First-principles data

- Au2HgSiSTeSe2 in Cm: PBEsol+D3 (remark: doubtful: it includes the strain energy of another functional's geometry) enthalpy of mixing ΔH_mix from the Cm end members Au2HgSiSSe3 and Au2HgSiSTe3 4.996 meV/atom